Computed values

## Ir(111) (clean surface), surface Ir atom (bonded to 9 Ir, and to N of the adsorbate; 0.1 Å above the adsorbate-free surface's top heavy atom; one of 2 alike) beside intact adsorbed SiMe2(NMe2)2, adsorbate coverage of 0.98 per nm²
r²SCAN ΔSCF on r²SCAN+rVV10 geometries results
remark: its lab check passed, but had no case like this
Ir 4f7/2 binding energy (referenced to the Fermi level, calibrated to one measured line): 60.60 eV
Ir 4f7/2 binding energy shift relative to the substrate peak: -0.21 eV
Ir 4f7/2 CLS in the initial-state approximation, relative to the substrate peak: -0.27 eV
Ir 4f7/2 final-state shift vs. the substrate line: 0.06 eV

## amorphous In-Ga oxide (In:Ga = 1:5), O atom (bonded to 2 In and 1 Ga; 3.56 Å from the defect) at an O vacancy (charge +2; the missing O was bonded to 2 In and 2 Ga; nearest metals Ga at 2.0 Å, In at 2.4 Å, In at 3.0 Å, Ga at 3.1 Å and In at 3.3 Å)
LAK on r²SCAN geometries results
remark: such values missed their lab check; a learned potential made the glass; includes a lasting rearrangement of the glass
C_Q (e²qQ/h) of ¹⁷O: 5.57 MHz

## an isolated pair of neutral Cu and Re atoms, lowest electronic state found, relative to the separate atoms
scalar-relativistic ωB97M-V results
remark: not checked against measurements; lacks spin-orbit coupling, which matters here
two-body interaction energy at 1 Å separation: 150.2 eV
two-body interaction energy at 1.1 Å separation: 92.40 eV
two-body interaction energy at 1.2 Å separation: 57.68 eV
two-body interaction energy at 1.3 Å separation: 36.51 eV
two-body interaction energy at 1.4 Å separation: 23.34 eV
two-body interaction energy at 1.5 Å separation: 15.05 eV

## F at an interstitial site in amorphous In-Ga-Zn oxide (In:Ga:Zn = 5:1:6 at. ratio), charge -1, as a fluoride ion, with F bonded to Ga at 1.98 Å, Zn at 2.10 Å, In at 2.60 Å
r2SCAN meta-GGA results
remark: a learned potential made the glass
wavenumber of the highest harmonic normal mode of the defect in a frozen host: 400 cm⁻¹
q$_{Bader}$ of that F: -0.81 e

## Si(111), with one H on each top Si atom, then modified (added HCl: 2.6 per nm²), recoil ejection of Cl from the surface, kick along the outward normal to the Cl atom, which has 1 Cl-Si bond to the surface and is outermost, 1.15 nm² cell at 0 K, one trajectory after a recoil of 3.997 eV
r²SCAN molecular dynamics results
restoring force on Cl at 12.9 fs: 1.74 eV/Å
restoring force on Cl at 23.67 fs: 2.24 eV/Å
restoring force on Cl at 39.07 fs: 2.47 eV/Å
restoring force on Cl at 65.47 fs: 0.51 eV/Å
restoring force on Cl at 98.47 fs: 1.59 eV/Å
restoring force on Cl at 212.87 fs: -1.47 eV/Å

## a-In-Ga-O (cation ratio In:Ga = 2:1), In atom (with a share of the trapped electrons; neighbours O at 2.14, 2.18, 2.32, 2.33 and 2.36 Å; nearest metal Ga at 2.64 Å; 5.54 Å from the defect) at an O vacancy holding one H (charge -1; as H on metal; the missing O was bonded to 2 In and 1 Ga; nearest metals In at 1.8 Å, In at 2.2 Å, Ga at 2.9 Å, Ga at 3.2 Å and Ga at 3.2 Å)
r2SCAN meta-GGA results
remark: a learned potential made the glass; it may ionize in a larger cell; metals trap two of the electrons, and in HSE06 such forms are almost never as stable as charge +1
change in s-orbital occupation in the atomic sphere relative to the same atom in the defect-free structure: 0.10

## gas-phase ion-pair formation e⁻ + InH(NEtMe) → In(NEtMe)⁺ + H⁻ + e⁻
B2GP-PLYP-D3(BJ)//ωB97X-D3(BJ) results
remark: not checked against measurements
thermochemical onset at 0 K: 7.23 eV

## shorted metal-ferroelectric-metal structure of Pca2_1 Hf$_{0.5}$Zr$_{0.5}$O$_{2}$(001) with Au(111) as top and bottom electrodes, monodomain ordered-alloy ferroelectric 8 cation layers thick, fcc Au constrained to its in-plane lattice, abrupt interfaces, polarization with respect to Fm-3m fluorite
RPBE on r²SCAN+rVV10 geometries results
remark: not checked against measurements; an electrode reconstructed
electric field across the film thickness (negative when opposing the polarisation): -0.3 MV/cm

## single gas-phase pair of neutral Al and Pd atoms, most stable electronic state found, E = 0 for the dissociated atoms
scalar-relativistic CCSD(T) results
remark: not checked against measurements
two-body interaction energy at 0.2 Å separation: 10788.8 eV
two-body interaction energy at 0.25 Å separation: 6615.3 eV
two-body interaction energy at 0.3 Å separation: 4348.8 eV
two-body interaction energy at 0.35 Å separation: 3030.0 eV
two-body interaction energy at 0.4 Å separation: 2163.7 eV
two-body interaction energy at 0.45 Å separation: 1551.5 eV

## unsupported 6-cation-layer HfO$_{2}$ (101) slab cleaved from the tetragonal P42/nmc phase, indexed on a 3.6 × 3.6 × 5.2 Å cell, bare, doped with 1 La for Hf and 1 F for O per 45 Å² cell, dopants in the second cation layer
one-shot HSE06 on r²SCAN+rVV10 orbitals and geometries results
remark: not checked against measurements; the doped film is only metastable; the k-mesh can miss a band edge
ionization potential (IP) at the face nearest the dopants: 7.50 eV
far-side ionization potential (IP): 7.09 eV
depth of the conduction band minimum below the vacuum level of the face near the dopants: 2.50 eV
electron affinity χ on the far side of the film: 2.09 eV
computed E$_{gap}$ (counting any surface states): 5.00 eV

## α-cristobalite SiO2(101) with 4.9 single silanols per nm², Hf atom (in C9H24HfN3; bonded to 3 N, and to 2 O of the surface) of the adsorbed product of the step O-H* + Hf(NEtMe)4 → O-Hf(NEtMe)3* + HNEtMe, coverage 0.61 per nm²
r²SCAN+rVV10 results
remark: the product may have lower forms
shortest Hf-N bond distance: 2.03 Å
longest Hf–N bond: 2.11 Å
min. Hf-O bond length (to surface): 1.99 Å
d$_{max}$(Hf–O) to the surface: 2.53 Å
perpendicular height above the outermost heavy atom of the adsorbate-free substrate: 1.4 Å

## amorphous indium gallium zinc oxide with an atomic ratio of In:Ga:Zn = 1:1:2, O atom (bonded to 1 In, 1 Ga and 2 Zn; 3.89 Å from the defect) at an O vacancy (charge +2; the missing O was bonded to 1 In, 1 Ga and 2 Zn; nearest metals Zn at 2.4 Å, In at 2.5 Å, Zn at 2.7 Å, Zn at 2.9 Å and Ga at 3.0 Å)
LAK on r²SCAN geometries results
remark: such values missed their lab check; a learned potential made the glass; includes a lasting rearrangement of the glass
C_Q (e²qQ/h) of ¹⁷O: -1.64 MHz

## (2×1)-reconstructed Si$_{0.5}$Ge$_{0.5}$(100) surface with each dimer atom capped by a single hydrogen atom, reaction Si-H* + HfCl4 → Si-HfCl3* + HCl (ligand exchange on a hydrogen-ended surface), 1.22 nm² supercell
ωB97M-V//r²SCAN+rVV10 results
remark: not checked against measurements; one random arrangement of the alloy
activation barrier relative to the adsorbed state: 1.81 eV
transition-state energy relative to the separated reactants: 1.24 eV
reverse reaction barrier relative to the adsorbed product state: 0.26 eV
ΔE‡_overall, largest rise from any state to a subsequent one, desorption step included: 1.95 eV

## CH$_{3}$C_ads → CH$_{2}$C_ads + H_ads on aluminum-terminated Al$_{3}$Ta(110)
optB88-vdW//rev-vdW-DF2 results
remark: the same calculation in rev-vdW-DF2 missed its lab check
activation energy from the adsorbed reactant: 1.21 eV

## amorphous InGaZnO4 (cooled at 3 K/ps), O atom (neighbours Ga at 1.84 Å (which has 4 O), Zn at 1.94 Å (4 O), In at 2.14 Å (6 O); 3.08 Å from the defect) at an O vacancy (charge +2; the missing O was bonded to 1 Ga and 2 Zn; nearest metals Ga at 2.0 Å, Zn at 2.1 Å, Zn at 2.7 Å, Ga at 3.1 Å and Ga at 3.1 Å), 1 eV broadening, energy scale calibrated to ZnO's measured peak
r²SCAN with a full core hole results
remark: such values missed their lab check; a learned potential made the glass; the structure isn't a minimum in HSE06; includes a lasting rearrangement of the glass
O K-edge absorption onset at a cross section of 0.25 Mb: 532.10 eV
spectral centroid E$_{c}$ of the oxygen K-edge absorption in the range 528 to 548 eV: 538.49 eV
X-ray absorption peak energy E$_{p}$ (O K edge, 1st of 3 peaks): 534.5 eV
photon energy of O K-edge absorption peak 2 of 3: 541.8 eV
oxygen K-edge NEXAFS peak position (3rd peak out of 3): 546.8 eV

## amorphous indium gallium zinc oxide with an atomic ratio of In:Ga:Zn = 4:2:3, In atom (bonded to 6 O at 2.08 to 2.40 Å) (the lower in coupling of 2 such), sample 2, generated by quenching, no defect introduced
HSE06 on r²SCAN geometries results
remark: such values missed their lab check, which had only other elements; a learned potential made the glass
¹¹⁵In quadrupole coupling C_Q (eQV_zz/h): -267 MHz